Calculated properties

When CoRh (R-3m) (biaxial ε∥ = +1.2%, (11-20) plane) is calculated with PW91, the volume is 13 Å³ per atom.
We ran PBE on LaY3Al8 (C2/m) and found that its volume is 21 Å³ per atom.
When ordered Hf0.25Zr0.25Ti0.5O2 (Pm) (biaxial ε∥ = -0.8%, (001) plane) is calculated with PBE, the energy relative to the unstrained cell is 0.813 meV/atom and the mean in-plane stress, positive in tension is -0.785 GPa.
When WRuO5 (Amm2) is calculated with PBEsol, the density is 6.799 g/cm³, the mean distance to the nearest neighbour is 1.876 Å, the lattice constant a is 3.724 Å, the lattice constant b is 3.902 Å, the lattice constant c is 12.27 Å and the mean distance from the Ru site to its 6 nearest neighbours is 1.953 Å.